Calculations on a neutral V_Ca center in Al₉LaCa₂ (#12) (36-atom cell) with HSE06 hybrid DFT yield a density of states within about 0.4 eV of the Fermi level of 0.386 states/eV per atom.
Calculations on ZrIrAs (P31m) with DFT-LDA (remark: doubtful: the average over energy may be far from the value at the Fermi level itself, and can even change the other way) yield a density of states within about 0.4 eV of the Fermi level of 0.622 states/eV per atom.